{"formula": "Co at the Σ3 (111)[1-10] symmetric tilt grain boundary (coherent twin) in fcc Ir", "case": "substituting for Ir, 3.12 solute atoms per nm²", "xc": "r2SCAN + Landauer transport", "remark": "this method missed its lab check on pure metals' clean boundaries; what a magnetic solute adds depends strongly on the functional; may not be converged", "excess specific resistance relative to the clean boundary [fΩ m²]": 0.148, "Sharvin-corrected specific resistance [fΩ m²]": 0.246, "mean reflection coefficient for electrons [%]": 31.8, "G/A (Landauer) [×10¹⁵ S/m²]": 1.291}
{"formula": "Pt(PF3)* dissociation to Pt* + PF3* on the Si-terminated (011) surface of PtSi, axes ordered b < a < c, with a precoverage of 10.1 Si per nm²", "case": "1.58 nm² cell", "xc": "optB88-vdW//rev-vdW-DF2", "remark": "this method puts whole depositions too far uphill; the surface itself rearranges", "reaction energy with each species adsorbed separately [eV]": 0.75}
{"formula": "reaction AlH(iPr-amd)* → Al(iPr-amd)* + H* on Al/Cu-terminated θ-CuAl2(101)", "case": "iPr-amd: N,N'-diisopropylacetamidinate", "xc": "rev-vdW-DF2", "remark": "this method missed its lab check", "Ea from the adsorbed reactant [eV]": 0.38}
{"formula": "OH/H-terminated Si0.5Ge0.5(100) (OH on Si and H on Ge in each dimer, alternating sides of the row)", "case": "etch step (*GeH)(*Si)2Si(OH) + H2O(g) + H2O(g) → (*GeH)(*Si)Si(OH)2 + *SiH + H2O(g) (H2O breaking the Si-Si back bond, with a second H2O as the proton's relay), at the Si that starts bonded to O at 1.66, Si at 2.35, Si at 2.36 and Ge at 2.47 Å, whose 2.36 Å bond breaks, 1.22 nm² cell", "xc": "transition-state theory on rev-vdW-DF2//r2SCAN+rVV10", "remark": "r2SCAN+rVV10 missed its lab check on barriers; one random arrangement of the alloy", "log10 of the rate constant in s⁻¹ for passage from the adsorbed state through the TS at 25 °C": -16.7, "log10 of the rate constant in s⁻¹ for passage from the adsorbed state through the TS at 250 °C": -5.1, "log10 of the rate constant in s⁻¹ for passage from the adsorbed state through the TS at 600 °C": 1.1}